Calculated properties

At the PBEsol+SOC level, Co₂InS₂ (No. 139) shows a N(E) within ~0.4 eV of E_F of 0.778 states/eV per atom, a maximum local spin moment of 0.661 μ_B and a largest magnitude of the atomic orbital moment μ_L of 0.004 μ_B.